{"formula": "diamond cubic Si", "sg": "Fd-3m", "case": "Au on Si's site next to interstitial C, charge 0, spin 3/2, about Cs symmetry, nucleus: Si with 3 Si at 2.34 to 2.35 Å and 1 Au at 2.49 Å, 5.06 Å from the atom with the most spin, mean of 2 alike", "xc": "DD-PBE0 on HSE06 geometries", "remark": "a state with opposed spins is lower; the ground state is unsure; the isotropic part lacks core polarization", "isotropic part of the ²⁹Si hyperfine tensor [MHz]": -38.0, "²⁹Si dipolar hyperfine coupling T (A∥ = a_iso + 2T) [MHz]": -9.49}
{"formula": "beta-Si3N4", "sg": "P63/m", "case": "Si on N's site next to a vacancy of N, charge -1, spin 1/2, on the N site with 3 Si at a mean 1.74 Å and the N site with 3 Si at a mean 1.74 Å, about C1 symmetry, nucleus: Si with 3 N at 1.75 to 1.77 Å, with the most spin", "xc": "r2SCAN on HSE06 geometries", "remark": "this charge is never the stable one; the isotropic part lacks core polarization", "isotropic part of the ²⁹Si hyperfine tensor [MHz]": -751, "²⁹Si dipolar hyperfine coupling T (A∥ = a_iso + 2T) [MHz]": -40.9}
{"formula": "4H-SiC", "sg": "P63mc", "case": "B on C's site, 4H polytype, charge 0, spin 1/2, on the quasi-cubic site of C, about C1 symmetry, nucleus: Si with 4 C at 1.88 to 1.90 Å, 4.77 Å from the atom with the most spin, mean of 2 alike", "xc": "r2SCAN on HSE06 geometries", "remark": "rough, as it's sensitive to the k-mesh; the isotropic part lacks core polarization", "isotropic part of the ²⁹Si hyperfine tensor [MHz]": 5.17, "²⁹Si dipolar hyperfine coupling T (A∥ = a_iso + 2T) [MHz]": -3.13}
{"formula": "α-quartz silica", "case": "Cu_Si, charge 0, spin 3/2, about C2 symmetry, nucleus: Si with 4 O at 1.61 Å, 5.84 Å from the atom with the most spin, mean of 2 alike", "xc": "r2SCAN on HSE06 geometries", "remark": "the isotropic part lacks core polarization", "isotropic part of the ²⁹Si hyperfine tensor [MHz]": -0.57, "²⁹Si dipolar hyperfine coupling T (A∥ = a_iso + 2T) [MHz]": -0.17}